First-principles data

When the initial uptake of dicarbonyl(cyclopentadienyl)(ethyl)ruthenium with no inhibitor on amorphous Si3N4 (4.3 NH2 and 4.3 NH per nm²) relative to amorphous SiO2 (4.1 OH per nm²) (10 Pa precursor partial pressure) is calculated with transition-state theory on optB88-vdW//r2SCAN+rVV10 (no better than guessing on published processes) (remark: r2SCAN+rVV10 missed its lab check on sticking probabilities; first steps on ideal surfaces, not a film's selectivity; one patch of a glass that a learned potential made; the slab has a lower form; this approach missed its lab check on selectivity; uptake on SiO2 is rough), the log10(R_Si3N4/R_SiO2) for uptake at 150 °C is -7.4.